DFT results

AlNbZn<sub>2</sub> in No. 123 | PET-MAD-S 1.6 (machine-learned potential) | elastic stiffness c44 105.3 GPa | Poisson's ratio (Hill) 0.256 | longitudinal wave velocity of the polycrystalline aggregate 5.703 km s⁻¹ | polycrystalline shear wave velocity 3.266 km s⁻¹ | θ<sub>D</sub> from elastic constants 438.4 K